Computed values

At the r²SCAN+rVV10 level, GaSrLiN₂ (space group #10) shows an electron density-of-states effective mass of 0.25 m_0, an electron effective mass in the lightest direction of 0.17 m_0, a maximum directional electron effective mass of 0.38 m_0, an energy separation to the next conduction band at the CBM of 1.36 eV, a density of states effective mass of holes m_dh of 2.94 m_0 and a hole effective mass in the lightest direction of 0.44 m_0.